Calculated properties

According to DFT (r2SCAN), a neutral vacancy on the Sr sublattice in Sr$_{2}$MnO$_{4}$ in I4/mmm (28-atom cell) has a net spin magnetisation per cell of 0.004 μB and a maximum local spin moment of 2.671 μB.

At the DFT (LDA) level, a Ge dopant on a Ga site in ordered In$_{0.5}$Ga$_{0.5}$Se in P$\bar{3}$m1 (under -1.2% of biaxial strain in the (0001) plane, 1 in 8) (remark: doubtful: the moment doesn't fit the electron count, so bands are partly filled on this k-mesh) shows a net spin magnetisation per cell of 0.627 μB and a maximum local spin moment of 0.110 μB.

At the WC level, Cl substituting for O in Cs3CuO in P63/mmc (1 in 6) (remark: doubtful) shows a net spin magnetisation per cell of 0.046 μB and a maximum local spin moment of 0.002 μB.

According to RPBE, Zn substituting for Ga in GaAlN2 in P3m1 (1 in 9) (remark: doubtful: the moment doesn't fit the electron count, so bands are partly filled on this k-mesh) has a net spin magnetisation per cell of 0.824 μB and a maximum local spin moment of 0.151 μB.

According to PBE+D3, a Ga dopant on a Si site in ordered Ge$_{0.5}$Si$_{0.5}$O$_{2}$ in C2 (1 in 6) has a net spin magnetisation per cell of 0.994 μB and a maximum local spin moment of 0.164 μB.

According to DFT (PBE), a neutral Te-on-W antisite in WMoTe4 in P-6m2 (24-atom cell) (remark: doubtful) has a net spin magnetisation per cell of 0.222 μB and a maximum local spin moment of 0.094 μB.

According to DFT (PBE), a C dopant on a N site (site 1 of 3) in ordered Sc$_{0.6}$In$_{0.4}$N in R$\bar{3}$m (20% C) (remark: doubtful: the moment doesn't fit the electron count, so bands are partly filled on this k-mesh) has a net spin magnetisation per cell of 0.656 μB and a maximum local spin moment of 0.520 μB.

According to PBE+D3(BJ), V substituting for W (next to 3 S and 3 Se) in WSeS in P-6m2 (8.33% V) (remark: doubtful) has a net spin magnetisation per cell of 0.200 μB and a maximum local spin moment of 0.103 μB.